Simulation summary

monoclinic HfO2(001) after amination to coverages of 3.8 nm⁻² bridging NH2 and 3.8 nm⁻² bridging OH, reaction Mo(CO)6 → MoC6O6* (in which its C bonds to the surface's O), A = 1.06 nm² per cell by r2SCAN+rVV10 (remark: the slab has a lower form) -> net Bader charge of the reacting C atom at the TS 0.99 e